HSE06 run on lead zirconium oxide in #55, beryllium replacing zirconium finished: distance between Be and its nearest neighbor O in the 0 charge state = 1.56 angstrom, displacement of Be from the lattice site in charge state 0 = 1.08 angstrom, distance between Be and its nearest neighbor O in the -2 charge state = 1.58 angstrom, displacement of Be from the lattice site in charge state -2 = 1.04 angstrom
harmonic transition-state theory on optB88-vdW//rev-vdW-DF2 run on reaction chd* → cyclo[CH2CHCHCHCHCH]* + H* on Ir(111) precovered with 2.5 Me-amd per nm², 1.61 nm² cell, Me-amd: N,N'-dimethylacetamidinate, chd: 1,3-cyclohexadiene (remark: the same calculation in rev-vdW-DF2 missed its lab check on clean surfaces' barriers; any barrier to entering the layer is left out; may be too fast, as any rise to the separated fragments isn't counted) finished: common logarithm of the reaction probability per surface collision from the gas phase at 300 °C, layer blocking not included = -0.1
HSE06//r2SCAN+rVV10 run on originally adsorbate-free Si(100) with buckled dimer rows in p(2×2) order, with 13.5 N nm⁻² added by adsorption, reaction 1/2 N2(g) → N(surface), surface unit cell of 1.18 nm² (remark: r2SCAN+rVV10 missed its lab check on metals; a rebuilt layer, which a real surface needn't reach) finished: mean energy change of the reaction on going from zero to this coverage = -1.49 eV, mean ΔE_rxn from 10.2 nm⁻² up to this coverage = -1.84 eV
RPBE//rev-vdW-DF2 run on the reaction HCOOH* → HCOO* + H* on Mo(110) precovered with 2.3 acac per nm², 1.75 nm² cell, acac: acetylacetonate (remark: not checked against measurements; the layer has a lower arrangement that the search missed) finished: ΔE_rxn (species adsorbed separately) = -0.97 eV
PBEsol run on uncovered (0001) face of ruthenium, band of the umbrella of CH3 bonded to N (one mode per cell) at the reacting site after the step NMe2* → MeN=CH2* + H* (earlier: NMe2 is adsorbed alone), 1.0 nm² supercell (remark: such values missed their lab check in r2SCAN+rVV10; the product may have lower forms) finished: harmonic frequency = 1353 1/cm
ωB97X-D3(BJ) run on transition state of the gas-phase reaction Hf(CH3O)(MeCp)2(CH3) + SiH3OSiOSiH3 → Hf(Si(CH3)(OSiH3)2)(CH3O)(MeCp)2, singlet path; second reactant: a molecular model of a twofold Si, which is a silylene; surface modeled: silica finished: absolute value of the imaginary frequency = 63 1/cm, net charge of the first reactant fragment from Hirshfeld population analysis = 0.08 e
r²SCAN run on amorphous Ga-Zn-O with Ga:Zn = 2:1, O atom (bonded to 2 Ga and 1 Zn; 3.56 Å from the defect) at an O vacancy holding two H (charge 0; as two H on metals; the missing O was bonded to 2 Ga and 2 Zn; nearest metals Zn at 1.7 Å, Ga at 2.0 Å, Ga at 2.2 Å, Zn at 2.4 Å and Zn at 3.5 Å) (remark: such values missed their lab check; a learned potential made the glass) finished: ¹⁷O quadrupole coupling constant (C_Q) = 5.60 MHz, asymmetry parameter of the nuclear quadrupole interaction = 0.59
r2SCAN+rVV10 run on Y adatom on single-layer 1T-SnS2 (remark: this method missed its lab check on barriers; the search for paths was incomplete; may depend on the cell and k-mesh) finished: adatom migration barrier for hopping in the most favorable direction = 1.026 eV
RPBE//rev-vdW-DF2 run on dissociation of adsorbed SiCl4 into adsorbed SiCl3 and Cl on I-covered, Si-terminated tetragonal MoSi2(112) (5.6 I nm⁻²), 1.24 nm² surface supercell (remark: the barrier may be too high, as the path starts above the reactants' lowest state; the surface itself rearranges; the layer rearranges into a higher form than its reference, and a lower one may exist; the search may have missed a lower arrangement of the layer; it binds differently on the clean surface) finished: ΔΔE_TS (covered − clean, each vs. gas phase) = 2.55 eV
LAK on r2SCAN geometries run on amorphous In-Ga-Zn oxide (In:Ga:Zn = 1:3:6), O atom (bonded to 1 Ga and 3 Zn at 1.82 to 2.04 Å), defect-free, quenched sample 6 (remark: such values missed their lab check; a learned potential made the glass) finished: ¹⁷O quadrupole coupling constant (C_Q) = -3.00 MHz
r²SCAN run on hexagonal La2O3 in P-3m1, Y on La's site next to a vacancy of O, charge +2, on the O site with 4 La at 2.37 to 2.45 Å, atom: Y with 6 O at 2.26 to 2.39 Å, part of the defect finished: Y Bader charge q (ground state) = 2.19 e
r2SCAN+rVV10 run on amorphous HfO2 with a surface OH density of 6.7 nm⁻², surface Hf atom (bonded to 6 O and H; 3.0 Å below the adsorbate-free surface's top heavy atom) beside intact adsorbed SiH3Cl, coverage 0.84 × 10¹⁴ cm⁻² (remark: one small patch, and a learned potential made the glass; at best metastable, as a reacted form is lower) finished: distance from Hf to its nearest bonded O neighbour = 1.99 angstrom, Hf-O bond length (max) = 2.46 angstrom, hafnium–hydrogen bond length = 2.14 angstrom